First-principles data

| crystal | space group | case | functional | remark | result |
|---|---|---|---|---|---|
| orthorhombic ordered Ge$_{0.5}$Si$_{0.5}$O$_2$ | Cmmm | V$_{Si}^{×}$, calculated in a cell of 48 atoms | PBE+D3 | doubtful: the moment doesn't fit the electron count, so bands are partly filled on this k-mesh | net spin magnetization integrated over the cell 3.353 μ_B; largest on-site spin moment 0.287 μ_B |
| Al4Te2SeS | Pm | As substituting for S, 1 in 4 | RPBE | - | net spin magnetization integrated over the cell 1 μ_B; largest on-site spin moment 0.498 μ_B |
| Ge5Si9 | Imm2 | P substituting for Si (site 5 of 9), 5.56% P | GGA-PBEsol | doubtful | net spin magnetization integrated over the cell 0.071 μ_B; largest on-site spin moment 0.005 μ_B |
| orthorhombic VNbO$_4$ (vanadium niobium oxide) | Imm2 | O$_{i}^{×}$, calculated in a cell of 24 atoms | HSEsol | - | net spin magnetization integrated over the cell 6 μ_B; largest on-site spin moment 1.255 μ_B |
| Ga3AlS6 | Cm | neutral Ga vacancy (site 3 of 3), 30-atom cell | GGA-PBE | - | net spin magnetization integrated over the cell 1 μ_B; largest on-site spin moment 0.195 μ_B |
| monoclinic sodium ferrite | C2/m | Zn$_{Na}$, 1 out of 8 | GGA-PBE | doubtful: the moment doesn't fit the electron count, so bands are partly filled on this k-mesh | net spin magnetization integrated over the cell 0.689 μ_B; largest on-site spin moment 3.798 μ_B |
| CaCdMo2O8 | I-4 | Nb substituting for Mo (site 2 of 2), 1 in 4 | GGA-PBEsol | - | net spin magnetization integrated over the cell 1 μ_B; largest on-site spin moment 0.111 μ_B |
| monoclinic TaNbO$_5$ (tantalum niobium oxide) | Pm | N$_{O}$ (site 3 of 5), dopant: N, 5% | GGA-PBEsol | - | net spin magnetization integrated over the cell 1 μ_B |
| rhombohedral chromic sulfide | R$\bar{3}$ | V$_{Cr}^{×}$ (site 3 of 3), calculated in a cell of 30 atoms | SCAN | doubtful: the moment doesn't fit the electron count, so bands are partly filled on this k-mesh | net spin magnetization integrated over the cell 1.87 μ_B; largest on-site spin moment 2.738 μ_B |
| chromium silicon tritelluride | - | Cr$_{Si}^{×}$ in a sheet, calculated in a cell of 30 atoms | LDA | - | net spin magnetization integrated over the cell 20 μ_B; largest on-site spin moment 3.079 μ_B |
| hexagonal Cd$_2$Mn$_3$O$_8$ (cadmium manganese oxide) | P6$_3$mc | N$_{O}$ (next to 3 Mn), 1 out of 16 | GGA-PBE | - | net spin magnetization integrated over the cell 17 μ_B; largest on-site spin moment 2.436 μ_B |
| WMoS3Se | P3m1 | neutral Mo vacancy, 24-atom cell | GGA-PBE | doubtful: the moment doesn't fit the electron count, so bands are partly filled on this k-mesh | net spin magnetization integrated over the cell 1.097 μ_B; largest on-site spin moment 0.165 μ_B |
| w-boron nitride | - | C$_{N}$, 1 out of 24 | revPBE | doubtful | net spin magnetization integrated over the cell 0.265 μ_B; largest on-site spin moment 0.053 μ_B |
| modified spinel dimagnesium silicate | - | Al$_{Mg}$ (site 1 of 3), 1 out of 8 | GGA-PBEsol | - | net spin magnetization integrated over the cell 1.001 μ_B; largest on-site spin moment 0.099 μ_B |
| rhombohedral LiInTi$_2$O$_6$ (lithium indium titanium oxide) | R3 | Sn$_{In}$, 1 out of 4 | GGA-PBEsol | - | net spin magnetization integrated over the cell 0.930 μ_B; largest on-site spin moment 0.181 μ_B |
| Sr2HfTiO6 | I4/m | neutral Sr vacancy, 40-atom cell | GGA-PBE | doubtful | net spin magnetization integrated over the cell 0.433 μ_B; largest on-site spin moment 0.028 μ_B |
| Ge2Si | C2/m | Mn substituting for Si (next to 4 Ge), 12.5% Mn | r²SCAN | - | net spin magnetization integrated over the cell 3.098 μ_B; largest on-site spin moment 3.665 μ_B |
| monoclinic hafnium(IV) oxide | - | F$_{i}^{×}$, calculated in a cell of 24 atoms | GGA-PBE | - | net spin magnetization integrated over the cell 1 μ_B; largest on-site spin moment 0.532 μ_B |
| monoclinic Ta$_3$NbN$_4$O$_4$ | Cm | Ta$_{i}^{×}$, calculated in a cell of 36 atoms | r²SCAN | - | net spin magnetization integrated over the cell 1 μ_B; largest on-site spin moment 0.197 μ_B |
| trigonal ordered Sn$_{0.0625}$Ge$_{0.9375}$ | P3m1 | V$_{Ge}^{×}$ (site 3 of 15), calculated in a cell of 48 atoms | AM05 | - | net spin magnetization integrated over the cell 0.004 μ_B; largest on-site spin moment 0.000 μ_B |
| rhombohedral GaAlO$_3$ (gallium aluminum oxide) | R$\bar{3}$ | Pb$_{Ga}$, 1 out of 8 | GGA-PBEsol | - | net spin magnetization integrated over the cell 0.926 μ_B; largest on-site spin moment 0.135 μ_B |
| rhombohedral Zr$_3$Si$_3$N$_8$ | R3 | V$_{Zr}^{×}$, calculated in a cell of 28 atoms | GGA-PBEsol | - | net spin magnetization integrated over the cell 1.98 μ_B; largest on-site spin moment 0.386 μ_B |
| hexagonal ordered Ge$_{0.75}$Si$_{0.25}$ | P6$_3$mc | As$_{Ge}$ (next to 1 Ge and 3 Si), -1.6% biaxial strain in the (0001) plane, 1/24 doping | GGA-PBE | doubtful | net spin magnetization integrated over the cell 0.001 μ_B; largest on-site spin moment 0.000 μ_B |
| trigonal lanthanum sesquioxide | P$\bar{3}$m1 | La$_{i}^{×}$, 30-atom simulation cell, -1% equibiaxial strain parallel to (0001) | GGA-PBEsol | doubtful: the moment doesn't fit the electron count, so bands are partly filled on this k-mesh | net spin magnetization integrated over the cell 0.627 μ_B; largest on-site spin moment 0.137 μ_B |
| demicheleite-(Br) (BiSBr) | Pnma | Te substituting for Br, 12.5% Te | PBE+D3(BJ) | - | net spin magnetization integrated over the cell 1 μ_B; largest on-site spin moment 0.306 μ_B |
| hexagonal WMoS$_2$Se$_2$ | P$\bar{6}$m2 | V$_{Mo}^{×}$, calculated in a cell of 24 atoms | LDA | doubtful: the moment doesn't fit the electron count, so bands are partly filled on this k-mesh | net spin magnetization integrated over the cell 1.462 μ_B; largest on-site spin moment 0.231 μ_B |
| rhombohedral manganous oxide | R$\bar{3}$m | Cl$_{O}$, 1 out of 14 | r²SCAN | doubtful | net spin magnetization integrated over the cell 0.000 μ_B; largest on-site spin moment 4.440 μ_B |
| monoclinic YSc$_3$AlN$_5$ (yttrium scandium aluminum nitride) | Cm | V$_{Sc}^{×}$ (site 1 of 3), calculated in a cell of 50 atoms | r²SCAN | doubtful: the moment doesn't fit the electron count, so bands are partly filled on this k-mesh | net spin magnetization integrated over the cell 1.879 μ_B; largest on-site spin moment 0.590 μ_B |
| tetragonal ZrNbCN | P4/mmm | vanadium substituting for zirconium, dopant: V, 25% | GGA-PBEsol | doubtful | net spin magnetization integrated over the cell 0.010 μ_B; largest on-site spin moment 0.008 μ_B |
| Hf$_2$SnS$_3$Se$_3$ | - | Sb$_{Se}$ (site 3 of 3) in a sheet, 1 out of 9 | GGA-PBE | doubtful | net spin magnetization integrated over the cell 0.429 μ_B; largest on-site spin moment 0.032 μ_B |
| Zn4SSeTe2 | P3m1, trigonal | substitutional B on the Zn site (next to 1 S and 3 Te), 1 out of 16 | PBE0 | doubtful | net spin magnetization integrated over the cell 0.000 μ_B; largest on-site spin moment 0.000 μ_B |
| tetragonal HfSnSi$_2$O$_8$ | I$\bar{4}$m2 | In$_{Si}$ (site 1 of 2), dopant: In, 12.5% | GGA-PBE | doubtful: the moment doesn't fit the electron count, so bands are partly filled on this k-mesh | net spin magnetization integrated over the cell 0.897 μ_B; largest on-site spin moment 0.066 μ_B |